Calculated properties

crystal & symmetry & theory & result \\
\hline
Ca3BiMn4O12 & Pm & r²SCAN & volume per atom 10.7 Å^3/atom \\
orthorhombic SrCaGe & Pnma & r²SCAN & largest principal value of the r2SCAN BTE lattice thermal conductivity tensor at 300 K 1.90 W/mK; r2SCAN gain in phonon thermal conductivity at 300 K with all elements monoisotopic 1.67 % \\